Relaxed structures from a DFT study of these cases:
- a 2-atom Zn cluster on α-cristobalite SiO2(101) with 4.9 single silanols per nm²
- a single Zn adatom on α-cristobalite SiO2(101) with 4.9 single silanols per nm²
- a 3-atom Zn cluster on α-cristobalite SiO2(101) with 4.9 single silanols per nm²
- a 4-atom Zn cluster on α-cristobalite SiO2(101) with 4.9 single silanols per nm²
- a 5-atom Zn cluster on α-cristobalite SiO2(101) with 4.9 single silanols per nm²
- a 6-atom Zn cluster on α-cristobalite SiO2(101) with 4.9 single silanols per nm²

They can include metastable forms and reference structures, such as a clean host or a free molecule. Learned potentials proposed many of the starting structures, and made any amorphous part.

A slab (H16O64Si32Zn2), relaxed in r2SCAN+rVV10 with the first 40 atoms held:
114
Lattice="12.8567 0 0 -2.0524 12.6918 0 0 0 26.8" pbc="T T F"
H 7.08 2.814 2
H 3.353 5.987 2
H -0.375 9.16 2
H 8.755 12.333 2
H 1.73 0.184 2.474
H 10.859 3.357 2.474
H 7.132 6.53 2.474
H 3.405 9.703 2.474
O 5.86 1.102 3.332
O 2.133 4.275 3.332
O 11.262 7.448 3.332
O 7.535 10.621 3.332
Si 6.589 2.542 3.355
Si 2.862 5.715 3.355
Si -0.866 8.888 3.355
Si 8.264 12.061 3.355
Si 2.254 0.294 3.843
O 9.267 0.518 3.774
Si 11.383 3.467 3.843
O 5.539 3.691 3.774
Si 7.656 6.64 3.843
O 1.812 6.864 3.774
Si 3.929 9.813 3.843
O 10.941 10.037 3.774
O 0 2.816 3.898
O 9.129 5.989 3.898
O 5.402 9.162 3.898
O 1.675 12.335 3.898
Si 5.232 0.017 4.345
O 2.383 1.84 4.29
Si 1.505 3.19 4.345
O 11.512 5.013 4.29
Si 10.634 6.363 4.345
O 7.785 8.186 4.29
Si 6.907 9.536 4.345
O 4.058 11.359 4.29
O 7.806 2.578 4.414
O 4.078 5.75 4.414
O 0.351 8.923 4.414
O 9.48 12.096 4.414
Si 9.107 1.721 4.853
O 10.408 2.676 4.864
Si 5.374 4.892 4.851
O 6.68 5.843 4.865
Si 1.653 8.066 4.851
O 2.953 9.024 4.862
Si 10.78 11.237 4.853
O -0.776 12.194 4.864
O 5.257 0.664 5.821
O 1.514 3.83 5.826
O 10.658 6.988 5.831
O 6.925 10.177 5.825
O 5.142 4.317 6.341
O 1.476 7.492 6.349
O 10.591 10.653 6.348
O 8.93 1.157 6.359
O 1.731 11.703 7.227
Si 4.576 0.422 7.258
O 0.051 2.195 7.265
Si 0.846 3.609 7.273
O 9.17 5.368 7.267
Si 9.99 6.766 7.279
O 5.487 8.512 7.254
Si 6.264 9.933 7.272
O 3.561 1.632 7.588
O -0.154 4.825 7.616
O 8.985 7.992 7.588
O 5.246 11.143 7.609
Si 9.384 1.374 7.899
Si 5.644 4.513 7.868
Si 1.95 7.718 7.883
Si 11.067 10.871 7.881
O 7.114 3.877 8.042
O 3.417 7.102 8.143
O -0.316 10.269 8.133
O 10.854 0.77 8.181
O 2.075 9.289 8.239
O -1.679 12.444 8.229
O 9.491 2.938 8.29
O 5.785 6.075 8.252
O 5.733 0.434 8.39
Si 12.412 1.131 8.387
O 2.013 3.619 8.395
Si 8.634 4.306 8.37
O 11.145 6.786 8.409
Si 4.968 7.462 8.386
O 7.428 9.963 8.396
Si 1.23 10.656 8.367
Si 3.329 2.747 8.743
Si 5.005 12.27 8.748
O 8.325 0.582 8.834
O 4.607 3.733 8.837
Si -0.376 5.947 8.773
O 0.885 6.96 8.827
Si 8.749 9.096 8.75
O 10.017 10.098 8.839
O 8.778 5.016 9.826
O 1.456 11.341 9.829
O -0.189 1.763 9.869
O 5.204 8.128 9.853
H 0.73 1.751 10.175
O 2.965 2.014 10.153
O -0.649 5.261 10.213
H 6.11 8.088 10.189
O 8.404 8.356 10.158
H 2.354 11.28 10.181
O 4.659 11.57 10.177
H 3.365 1.155 10.328
H 8.806 7.495 10.319
H -0.202 4.439 10.427
H 5.104 10.745 10.396
H 9.307 4.554 10.491
Zn 8.199 12.102 11.319
Zn 10.152 2.242 11.602

A slab (H16O64Si32Zn2), relaxed in r2SCAN+rVV10 with the first 40 atoms held:
114
Lattice="12.8567 0 0 -2.0524 12.6918 0 0 0 26.8" pbc="T T F"
H 7.08 2.814 2
H 3.353 5.987 2
H -0.375 9.16 2
H 8.755 12.333 2
H 1.73 0.184 2.474
H 10.859 3.357 2.474
H 7.132 6.53 2.474
H 3.405 9.703 2.474
O 5.86 1.102 3.332
O 2.133 4.275 3.332
O 11.262 7.448 3.332
O 7.535 10.621 3.332
Si 6.589 2.542 3.355
Si 2.862 5.715 3.355
Si -0.866 8.888 3.355
Si 8.264 12.061 3.355
Si 2.254 0.294 3.843
O 9.267 0.518 3.774
Si 11.383 3.467 3.843
O 5.539 3.691 3.774
Si 7.656 6.64 3.843
O 1.812 6.864 3.774
Si 3.929 9.813 3.843
O 10.941 10.037 3.774
O 0 2.816 3.898
O 9.129 5.989 3.898
O 5.402 9.162 3.898
O 1.675 12.335 3.898
Si 5.232 0.017 4.345
O 2.383 1.84 4.29
Si 1.505 3.19 4.345
O 11.512 5.013 4.29
Si 10.634 6.363 4.345
O 7.785 8.186 4.29
Si 6.907 9.536 4.345
O 4.058 11.359 4.29
O 7.806 2.578 4.414
O 4.078 5.75 4.414
O 0.351 8.923 4.414
O 9.48 12.096 4.414
Si 9.105 1.719 4.853
O 10.408 2.674 4.864
Si 5.378 4.893 4.855
O 6.68 5.848 4.863
Si 1.651 8.066 4.854
O 2.953 9.021 4.863
Si 10.78 11.238 4.853
O -0.775 12.194 4.863
O 5.251 0.657 5.825
O 1.519 3.828 5.826
O 10.649 7.007 5.823
O 6.925 10.181 5.821
O 8.911 1.148 6.351
O 5.19 4.326 6.357
O 1.46 7.495 6.353
O 10.586 10.665 6.351
O 9.183 5.354 7.24
O 5.45 8.529 7.232
O 1.717 11.707 7.241
Si 4.568 0.424 7.264
O 0.051 2.184 7.257
Si 0.843 3.598 7.268
Si 9.97 6.769 7.262
Si 6.243 9.943 7.258
O 3.563 1.646 7.588
O -0.166 4.816 7.593
O 8.954 7.979 7.592
O 5.232 11.158 7.587
Si 9.373 1.367 7.889
Si 5.651 4.544 7.896
Si 1.923 7.715 7.891
Si 11.05 10.879 7.889
O 10.844 0.758 8.143
O -0.335 10.273 8.144
O 7.122 3.939 8.158
O 3.393 7.108 8.151
O 9.494 2.933 8.259
O 5.766 6.112 8.267
O 2.042 9.283 8.258
O -1.693 12.446 8.26
O 5.721 0.434 8.4
Si 12.39 1.135 8.387
O 2.002 3.62 8.396
Si 8.671 4.315 8.384
O 11.129 6.794 8.391
Si 4.94 7.493 8.379
O 7.4 9.959 8.389
Si 1.209 10.661 8.379
Si 3.327 2.759 8.744
Si -0.403 5.935 8.743
Si 8.723 9.098 8.744
Si 4.998 12.269 8.744
O 8.309 0.59 8.829
O 4.593 3.761 8.837
O 0.865 6.935 8.835
O 9.996 10.091 8.832
O 8.911 5 9.843
O 5.171 8.193 9.834
O 1.435 11.344 9.841
O -0.238 1.805 9.856
H 0.667 1.76 10.194
O 2.979 2.028 10.157
H 9.815 4.95 10.183
O -0.76 5.216 10.16
H 6.071 8.139 10.184
O 8.372 8.376 10.162
H 2.331 11.283 10.198
O 4.668 11.534 10.159
H 3.375 1.167 10.329
H 8.765 7.514 10.338
H 5.032 10.652 10.298
H -0.336 4.376 10.363
Zn 8.286 11.932 11.344
Zn 8.763 10.628 13.946

A slab (H16O64Si32Zn2), relaxed in PBEsol with the first 40 atoms held:
114
Lattice="12.8567 0 0 -2.0524 12.6918 0 0 0 26.8" pbc="T T F"
H 7.08 2.814 2
H 3.353 5.987 2
H -0.375 9.16 2
H 8.755 12.333 2
H 1.73 0.184 2.474
H 10.859 3.357 2.474
H 7.132 6.53 2.474
H 3.405 9.703 2.474
O 5.86 1.102 3.332
O 2.133 4.275 3.332
O 11.262 7.448 3.332
O 7.535 10.621 3.332
Si 6.589 2.542 3.355
Si 2.862 5.715 3.355
Si -0.866 8.888 3.355
Si 8.264 12.061 3.355
Si 2.254 0.294 3.843
O 9.267 0.518 3.774
Si 11.383 3.467 3.843
O 5.539 3.691 3.774
Si 7.656 6.64 3.843
O 1.812 6.864 3.774
Si 3.929 9.813 3.843
O 10.941 10.037 3.774
O 0 2.816 3.898
O 9.129 5.989 3.898
O 5.402 9.162 3.898
O 1.675 12.335 3.898
Si 5.232 0.017 4.345
O 2.383 1.84 4.29
Si 1.505 3.19 4.345
O 11.512 5.013 4.29
Si 10.634 6.363 4.345
O 7.785 8.186 4.29
Si 6.907 9.536 4.345
O 4.058 11.359 4.29
O 7.806 2.578 4.414
O 4.078 5.75 4.414
O 0.351 8.923 4.414
O 9.48 12.096 4.414
Si 9.108 1.717 4.87
O 10.414 2.675 4.88
Si 5.379 4.892 4.873
O 6.687 5.846 4.88
Si 1.648 8.063 4.861
O 2.96 9.015 4.884
Si 10.786 11.239 4.867
O -0.767 12.198 4.879
O 5.259 0.652 5.835
O 1.546 3.837 5.826
O 10.651 6.993 5.838
O 6.945 10.136 5.852
O 8.924 1.157 6.386
O 5.18 4.357 6.397
O 1.392 7.495 6.359
O 10.623 10.688 6.386
O 0.069 2.148 7.213
Si 4.605 0.38 7.286
Si 0.858 3.568 7.26
O 9.189 5.329 7.274
Si 9.985 6.748 7.292
O 5.506 8.472 7.32
Si 6.305 9.889 7.318
O 1.798 11.631 7.265
O 3.557 1.569 7.627
O -0.178 4.769 7.585
O 8.979 7.968 7.635
O 5.278 11.11 7.623
Si 9.386 1.359 7.937
Si 1.9 7.656 7.892
Si 11.088 10.906 7.933
Si 5.631 4.532 7.955
O 3.37 7.001 8.045
O 10.87 0.765 8.202
O 7.111 3.926 8.197
O -0.296 10.29 8.218
O 9.487 2.923 8.343
O 2.051 9.209 8.332
O -1.647 12.472 8.333
O 5.773 0.426 8.413
Si 12.421 1.16 8.413
O 2.011 3.592 8.402
Si 8.66 4.314 8.441
O 5.726 6.081 8.429
O 11.154 6.761 8.421
Si 4.877 7.465 8.43
Si 1.268 10.626 8.438
O 7.451 9.914 8.465
Si 3.316 2.699 8.773
Si -0.403 5.857 8.77
Si 8.801 9.072 8.826
Si 5.031 12.226 8.778
O 8.353 0.541 8.889
O 4.594 3.69 8.886
O 0.879 6.857 8.879
O 10.034 10.127 8.879
O -0.175 1.918 9.847
O 8.876 5.018 9.902
O 4.971 8.26 9.856
O 1.557 11.316 9.898
H 0.759 1.874 10.153
O 2.906 1.974 10.186
H -0.492 4.147 10.223
H 9.804 5.042 10.214
O -0.743 5.093 10.176
H 2.507 11.321 10.157
O 4.634 11.482 10.184
H 3.267 1.081 10.34
H 8.479 7.419 10.304
O 8.703 8.367 10.283
H 5.004 10.585 10.303
H 4.341 7.971 10.562
Zn -0.49 8.566 11.637
Zn 2.226 7.869 11.669

A slab (H16O64Si32Zn2), relaxed in rev-vdW-DF2 with the first 40 atoms held:
114
Lattice="12.8567 0 0 -2.0524 12.6918 0 0 0 26.8" pbc="T T F"
H 7.08 2.814 2
H 3.353 5.987 2
H -0.375 9.16 2
H 8.755 12.333 2
H 1.73 0.184 2.474
H 10.859 3.357 2.474
H 7.132 6.53 2.474
H 3.405 9.703 2.474
O 5.86 1.102 3.332
O 2.133 4.275 3.332
O 11.262 7.448 3.332
O 7.535 10.621 3.332
Si 6.589 2.542 3.355
Si 2.862 5.715 3.355
Si -0.866 8.888 3.355
Si 8.264 12.061 3.355
Si 2.254 0.294 3.843
O 9.267 0.518 3.774
Si 11.383 3.467 3.843
O 5.539 3.691 3.774
Si 7.656 6.64 3.843
O 1.812 6.864 3.774
Si 3.929 9.813 3.843
O 10.941 10.037 3.774
O 0 2.816 3.898
O 9.129 5.989 3.898
O 5.402 9.162 3.898
O 1.675 12.335 3.898
Si 5.232 0.017 4.345
O 2.383 1.84 4.29
Si 1.505 3.19 4.345
O 11.512 5.013 4.29
Si 10.634 6.363 4.345
O 7.785 8.186 4.29
Si 6.907 9.536 4.345
O 4.058 11.359 4.29
O 7.806 2.578 4.414
O 4.078 5.75 4.414
O 0.351 8.923 4.414
O 9.48 12.096 4.414
Si 9.107 1.716 4.874
O 10.416 2.675 4.891
Si 5.378 4.889 4.875
O 6.689 5.847 4.892
Si 1.647 8.061 4.865
O 2.962 9.016 4.894
Si 10.784 11.236 4.871
O -0.765 12.197 4.89
O 5.259 0.662 5.836
O 1.542 3.845 5.829
O 10.645 7.007 5.838
O 6.94 10.154 5.85
O 8.909 1.137 6.383
O 5.164 4.327 6.388
O 1.389 7.469 6.357
O 10.604 10.66 6.381
O 0.086 2.142 7.228
Si 4.602 0.39 7.29
Si 0.86 3.575 7.27
O 9.211 5.324 7.285
Si 9.985 6.76 7.298
O 5.513 8.47 7.313
Si 6.294 9.902 7.316
O 1.802 11.633 7.266
O 3.545 1.575 7.638
O -0.189 4.768 7.606
O 5.253 11.112 7.635
O 8.959 7.968 7.653
Si 9.41 1.334 7.926
Si 5.659 4.499 7.935
Si 1.925 7.632 7.882
Si -1.75 10.873 7.92
O 3.395 6.958 8.026
O 7.137 3.863 8.134
O 10.89 0.704 8.151
O -0.281 10.224 8.166
O 9.542 2.904 8.324
O 2.101 9.193 8.303
O -1.599 12.444 8.308
O 5.767 0.438 8.427
Si 12.436 1.118 8.4
O 2.017 3.609 8.416
Si 8.678 4.277 8.425
O 5.785 6.059 8.385
O 11.164 6.79 8.422
Si 4.906 7.428 8.407
Si 1.277 10.592 8.414
O 7.443 9.938 8.466
Si 3.323 2.712 8.788
Si -0.4 5.876 8.783
Si 8.791 9.089 8.835
Si 5.03 12.241 8.791
O 8.369 0.539 8.894
O 4.618 3.689 8.893
O 0.9 6.857 8.886
O 10.049 10.118 8.888
O -0.211 1.842 9.861
O 8.816 4.96 9.907
O 5.001 8.193 9.854
O 1.512 11.261 9.897
H 0.701 1.789 10.215
O 2.926 2.004 10.216
O -0.747 5.137 10.204
H 2.442 11.258 10.205
O 4.65 11.515 10.215
H -0.469 4.207 10.297
H 9.722 5.029 10.265
O 8.7 8.411 10.311
H 3.34 1.148 10.422
H 8.27 7.543 10.383
H 5.092 10.666 10.399
H 4.384 7.903 10.56
Zn -0.728 8.707 11.711
Zn 2.15 7.907 11.838

A slab (H16O64Si32Zn2), relaxed in PBEsol with the first 40 atoms held:
114
Lattice="12.8567 0 0 -2.0524 12.6918 0 0 0 26.8" pbc="T T F"
H 7.08 2.814 2
H 3.353 5.987 2
H -0.375 9.16 2
H 8.755 12.333 2
H 1.73 0.184 2.474
H 10.859 3.357 2.474
H 7.132 6.53 2.474
H 3.405 9.703 2.474
O 5.86 1.102 3.332
O 2.133 4.275 3.332
O 11.262 7.448 3.332
O 7.535 10.621 3.332
Si 6.589 2.542 3.355
Si 2.862 5.715 3.355
Si -0.866 8.888 3.355
Si 8.264 12.061 3.355
Si 2.254 0.294 3.843
O 9.267 0.518 3.774
Si 11.383 3.467 3.843
O 5.539 3.691 3.774
Si 7.656 6.64 3.843
O 1.812 6.864 3.774
Si 3.929 9.813 3.843
O 10.941 10.037 3.774
O 0 2.816 3.898
O 9.129 5.989 3.898
O 5.402 9.162 3.898
O 1.675 12.335 3.898
Si 5.232 0.017 4.345
O 2.383 1.84 4.29
Si 1.505 3.19 4.345
O 11.512 5.013 4.29
Si 10.634 6.363 4.345
O 7.785 8.186 4.29
Si 6.907 9.536 4.345
O 4.058 11.359 4.29
O 7.806 2.578 4.414
O 4.078 5.75 4.414
O 0.351 8.923 4.414
O 9.48 12.096 4.414
Si 9.107 1.718 4.87
O 10.414 2.675 4.88
Si 5.38 4.891 4.871
O 6.686 5.848 4.88
Si 1.653 8.064 4.87
O 2.959 9.021 4.88
Si 10.782 11.237 4.87
O -0.768 12.194 4.88
O 5.252 0.654 5.834
O 1.52 3.826 5.834
O 10.65 7.005 5.831
O 6.927 10.177 5.831
O 8.914 1.166 6.386
O 5.191 4.343 6.39
O 1.462 7.512 6.387
O 10.589 10.681 6.385
O 5.434 8.521 7.247
Si 4.558 0.419 7.273
O 0.033 2.175 7.266
Si 0.831 3.593 7.277
O 9.165 5.346 7.253
Si 9.958 6.766 7.271
Si 6.231 9.939 7.269
O 1.7 11.697 7.253
O 3.544 1.646 7.582
O -0.187 4.816 7.588
O 8.934 7.983 7.585
O 5.211 11.16 7.577
Si 9.35 1.379 7.944
Si 5.627 4.557 7.948
Si 1.899 7.727 7.944
Si 11.027 10.893 7.942
O 10.826 0.78 8.229
O 7.102 3.962 8.242
O 3.373 7.131 8.237
O -0.355 10.296 8.232
O 9.464 2.945 8.341
O 5.737 6.123 8.348
O 2.013 9.295 8.339
O -1.719 12.459 8.339
O 5.706 0.445 8.422
Si 12.379 1.165 8.447
O 1.987 3.63 8.418
Si 8.658 4.346 8.443
O 11.114 6.806 8.411
Si 4.927 7.523 8.44
O 7.385 9.973 8.412
Si 1.198 10.691 8.439
Si 3.302 2.739 8.764
Si -0.43 5.917 8.763
Si 8.697 9.082 8.763
Si 4.974 12.25 8.764
O 8.288 0.575 8.878
O 4.571 3.747 8.884
O 0.842 6.921 8.881
O 9.974 10.079 8.879
O -0.201 1.884 9.894
O 8.94 5.078 9.882
O 5.202 8.265 9.876
O 1.468 11.421 9.882
H 0.738 1.851 10.183
O 2.919 1.97 10.158
H 9.879 5.044 10.172
O -0.822 5.16 10.162
H 6.138 8.226 10.175
O 8.312 8.319 10.162
H 4.91 10.551 10.237
H 2.402 11.376 10.185
O 4.602 11.476 10.159
H 3.246 1.054 10.259
H -0.475 4.255 10.287
H 8.637 7.403 10.266
Zn 8.323 11.861 11.55
Zn 8.768 10.411 14.073

A slab (H16O64Si32Zn2), relaxed in rev-vdW-DF2 with the first 40 atoms held:
114
Lattice="12.8567 0 0 -2.0524 12.6918 0 0 0 26.8" pbc="T T F"
H 7.08 2.814 2
H 3.353 5.987 2
H -0.375 9.16 2
H 8.755 12.333 2
H 1.73 0.184 2.474
H 10.859 3.357 2.474
H 7.132 6.53 2.474
H 3.405 9.703 2.474
O 5.86 1.102 3.332
O 2.133 4.275 3.332
O 11.262 7.448 3.332
O 7.535 10.621 3.332
Si 6.589 2.542 3.355
Si 2.862 5.715 3.355
Si -0.866 8.888 3.355
Si 8.264 12.061 3.355
Si 2.254 0.294 3.843
O 9.267 0.518 3.774
Si 11.383 3.467 3.843
O 5.539 3.691 3.774
Si 7.656 6.64 3.843
O 1.812 6.864 3.774
Si 3.929 9.813 3.843
O 10.941 10.037 3.774
O 0 2.816 3.898
O 9.129 5.989 3.898
O 5.402 9.162 3.898
O 1.675 12.335 3.898
Si 5.232 0.017 4.345
O 2.383 1.84 4.29
Si 1.505 3.19 4.345
O 11.512 5.013 4.29
Si 10.634 6.363 4.345
O 7.785 8.186 4.29
Si 6.907 9.536 4.345
O 4.058 11.359 4.29
O 7.806 2.578 4.414
O 4.078 5.75 4.414
O 0.351 8.923 4.414
O 9.48 12.096 4.414
Si 9.106 1.715 4.874
O 10.415 2.675 4.89
Si 5.379 4.888 4.874
O 6.688 5.848 4.89
Si 1.652 8.062 4.873
O 2.961 9.021 4.891
Si 10.78 11.234 4.874
O -0.767 12.194 4.89
O 5.25 0.664 5.835
O 1.523 3.838 5.834
O 10.653 7.011 5.834
O 6.926 10.185 5.834
O 8.902 1.138 6.381
O 5.177 4.313 6.383
O 1.447 7.485 6.382
O 10.575 10.657 6.382
Si 4.564 0.423 7.281
O 0.057 2.164 7.264
Si 0.837 3.596 7.281
O 9.189 5.333 7.264
Si 9.967 6.766 7.279
O 5.457 8.509 7.258
Si 6.238 9.941 7.278
O 1.725 11.686 7.263
O 3.531 1.636 7.602
O -0.196 4.808 7.606
O 8.928 7.973 7.601
O 5.204 11.152 7.604
Si 9.383 1.343 7.929
Si 5.657 4.518 7.932
Si 1.928 7.691 7.929
Si 11.056 10.859 7.93
O 10.857 0.711 8.175
O 7.131 3.887 8.181
O 3.401 7.058 8.176
O -0.326 10.229 8.177
O 9.529 2.914 8.318
O 5.801 6.09 8.318
O 2.074 9.264 8.314
O -1.657 12.432 8.316
O 5.718 0.464 8.429
Si 12.405 1.123 8.422
O 1.995 3.64 8.426
Si 8.681 4.295 8.425
O 11.123 6.813 8.425
Si 4.95 7.471 8.418
O 7.394 9.982 8.426
Si 1.221 10.643 8.422
Si 3.31 2.746 8.78
Si -0.419 5.92 8.781
Si 8.709 9.087 8.775
Si 4.982 12.263 8.781
O 8.322 0.562 8.887
O 4.597 3.736 8.891
O 0.869 6.91 8.89
O 9.997 10.075 8.891
O -0.229 1.823 9.891
O 8.904 4.998 9.892
O 5.168 8.179 9.884
O 1.441 11.344 9.891
H 0.686 1.775 10.234
O 2.932 2.002 10.193
H 9.819 4.949 10.236
O -0.8 5.183 10.196
H 6.08 8.13 10.234
O 8.328 8.34 10.187
H 2.354 11.291 10.239
O 4.611 11.517 10.195
H 3.309 1.117 10.348
H 8.7 7.452 10.34
H 4.985 10.629 10.345
H -0.408 4.307 10.368
Zn 8.31 12.101 11.822
Zn 9.238 9.231 13.216

A slab (H16O64Si32Zn3), relaxed in r2SCAN+rVV10 with the first 40 atoms held:
115
Lattice="12.8567 0 0 -2.0524 12.6918 0 0 0 26.8" pbc="T T F"
H 7.08 2.814 2
H 3.353 5.987 2
H -0.375 9.16 2
H 8.755 12.333 2
H 1.73 0.184 2.474
H 10.859 3.357 2.474
H 7.132 6.53 2.474
H 3.405 9.703 2.474
O 5.86 1.102 3.332
O 2.133 4.275 3.332
O 11.262 7.448 3.332
O 7.535 10.621 3.332
Si 6.589 2.542 3.355
Si 2.862 5.715 3.355
Si -0.866 8.888 3.355
Si 8.264 12.061 3.355
Si 2.254 0.294 3.843
O 9.267 0.518 3.774
Si 11.383 3.467 3.843
O 5.539 3.691 3.774
Si 7.656 6.64 3.843
O 1.812 6.864 3.774
Si 3.929 9.813 3.843
O 10.941 10.037 3.774
O 0 2.816 3.898
O 9.129 5.989 3.898
O 5.402 9.162 3.898
O 1.675 12.335 3.898
Si 5.232 0.017 4.345
O 2.383 1.84 4.29
Si 1.505 3.19 4.345
O 11.512 5.013 4.29
Si 10.634 6.363 4.345
O 7.785 8.186 4.29
Si 6.907 9.536 4.345
O 4.058 11.359 4.29
O 7.806 2.578 4.414
O 4.078 5.75 4.414
O 0.351 8.923 4.414
O 9.48 12.096 4.414
Si 9.101 1.719 4.85
Si 5.381 4.894 4.849
O 10.408 2.669 4.865
O 6.68 5.852 4.861
Si 1.651 8.063 4.852
O 2.951 9.022 4.863
Si 10.781 11.24 4.855
O -0.773 12.194 4.864
O 5.235 0.653 5.829
O 1.529 3.808 5.835
O 10.665 7.007 5.822
O 6.93 10.189 5.819
O 8.862 1.142 6.337
O 5.215 4.316 6.345
O 1.467 7.465 6.341
O 10.596 10.684 6.364
O 9.242 5.331 7.248
O 5.453 8.543 7.225
Si 4.578 0.448 7.286
O 0.058 2.182 7.284
Si 0.87 3.584 7.287
Si 10.006 6.757 7.268
Si 6.252 9.949 7.256
O 1.726 11.731 7.296
O 3.592 1.674 7.632
O -0.136 4.809 7.602
O 8.976 7.959 7.595
O 5.245 11.16 7.6
Si 9.381 1.333 7.857
Si 5.705 4.558 7.869
Si 1.948 7.694 7.872
Si 11.06 10.881 7.903
O 10.845 0.679 8.011
O 7.168 3.935 8.136
O 3.421 7.088 8.13
O 9.534 2.893 8.242
O 5.828 6.13 8.214
O 2.061 9.269 8.197
O -0.326 10.275 8.164
O -1.704 12.437 8.332
O 5.754 0.459 8.4
Si 12.356 1.122 8.374
O 2.022 3.604 8.421
Si 8.722 4.282 8.377
O 11.164 6.792 8.396
Si 4.965 7.484 8.359
O 7.417 9.95 8.381
Si 1.229 10.636 8.387
Si 8.73 9.08 8.736
O 8.348 0.569 8.843
Si 3.379 2.805 8.782
O 4.643 3.814 8.827
Si -0.369 5.928 8.751
O 0.898 6.93 8.838
O 10.01 10.07 8.838
Si 5.015 12.278 8.75
O 12.484 1.871 9.811
O 8.959 4.941 9.846
O 5.193 8.153 9.826
O 1.454 11.219 9.889
O 3.142 2.155 10.245
H 9.868 4.907 10.176
O -0.718 5.204 10.167
H 6.097 8.1 10.168
O 8.358 8.366 10.152
H 2.37 11.283 10.195
O 4.652 11.562 10.168
H -0.296 4.355 10.345
H 8.819 7.555 10.39
H 5.077 10.723 10.373
H -0.208 1.315 10.586
H 3.896 1.774 10.699
Zn -0.695 12.049 11.583
Zn 9.413 11.54 11.675
Zn 11.211 9.56 11.896

A slab (H16O64Si32Zn3), relaxed in r2SCAN+rVV10 with the first 40 atoms held:
115
Lattice="12.8567 0 0 -2.0524 12.6918 0 0 0 26.8" pbc="T T F"
H 7.08 2.814 2
H 3.353 5.987 2
H -0.375 9.16 2
H 8.755 12.333 2
H 1.73 0.184 2.474
H 10.859 3.357 2.474
H 7.132 6.53 2.474
H 3.405 9.703 2.474
O 5.86 1.102 3.332
O 2.133 4.275 3.332
O 11.262 7.448 3.332
O 7.535 10.621 3.332
Si 6.589 2.542 3.355
Si 2.862 5.715 3.355
Si -0.866 8.888 3.355
Si 8.264 12.061 3.355
Si 2.254 0.294 3.843
O 9.267 0.518 3.774
Si 11.383 3.467 3.843
O 5.539 3.691 3.774
Si 7.656 6.64 3.843
O 1.812 6.864 3.774
Si 3.929 9.813 3.843
O 10.941 10.037 3.774
O 0 2.816 3.898
O 9.129 5.989 3.898
O 5.402 9.162 3.898
O 1.675 12.335 3.898
Si 5.232 0.017 4.345
O 2.383 1.84 4.29
Si 1.505 3.19 4.345
O 11.512 5.013 4.29
Si 10.634 6.363 4.345
O 7.785 8.186 4.29
Si 6.907 9.536 4.345
O 4.058 11.359 4.29
O 7.806 2.578 4.414
O 4.078 5.75 4.414
O 0.351 8.923 4.414
O 9.48 12.096 4.414
Si 9.101 1.719 4.851
O 10.409 2.669 4.866
Si 5.38 4.894 4.851
O 6.681 5.851 4.862
Si 1.651 8.064 4.852
O 2.951 9.021 4.863
Si 10.779 11.239 4.852
O -0.774 12.193 4.866
O 5.227 0.656 5.828
O 1.528 3.805 5.837
O 10.674 7.007 5.821
O 6.941 10.185 5.819
O 8.868 1.149 6.344
O 1.463 7.476 6.345
O 5.21 4.327 6.351
O 10.583 10.672 6.355
O 9.267 5.299 7.226
O 5.471 8.521 7.208
Si 4.585 0.435 7.291
O 0.083 2.163 7.296
Si 0.887 3.572 7.297
Si 10.014 6.734 7.261
Si 6.265 9.931 7.255
O 1.737 11.713 7.289
O -0.127 4.79 7.621
O 8.969 7.922 7.589
O 5.253 11.135 7.598
O 3.586 1.648 7.654
Si 9.38 1.322 7.869
Si 5.704 4.554 7.878
Si 1.952 7.695 7.875
Si 11.057 10.852 7.891
O 10.849 0.672 8.017
O 7.173 3.936 8.118
O 3.425 7.086 8.114
O -0.326 10.245 8.127
O 5.829 6.124 8.242
O 2.065 9.266 8.224
O 9.529 2.879 8.274
O -1.706 12.407 8.325
O 5.772 0.436 8.386
Si 12.365 1.1 8.37
O 2.042 3.593 8.423
Si 8.725 4.275 8.37
O 11.171 6.78 8.391
Si 4.967 7.482 8.353
O 7.429 9.924 8.381
Si 1.22 10.63 8.381
Si 8.735 9.041 8.734
O 8.355 0.54 8.845
Si 3.399 2.784 8.806
O 4.649 3.804 8.833
Si -0.362 5.921 8.757
O 0.906 6.921 8.837
O 10.017 10.033 8.832
Si 5.021 12.248 8.755
O 12.531 1.832 9.816
O 8.955 4.977 9.825
O 5.177 8.185 9.811
O 1.377 11.238 9.882
O 8.391 8.313 10.15
H 9.856 4.925 10.173
O -0.717 5.221 10.183
H 6.069 8.119 10.179
H 2.27 11.428 10.199
O 4.672 11.516 10.164
O 3.311 2.161 10.291
H 8.733 7.421 10.286
H 4.975 10.608 10.283
H -0.249 4.41 10.407
H 2.593 1.556 10.505
H 12.439 1.266 10.598
Zn 9.346 11.566 11.629
Zn -0.741 11.994 11.6
Zn 11.112 9.539 11.883
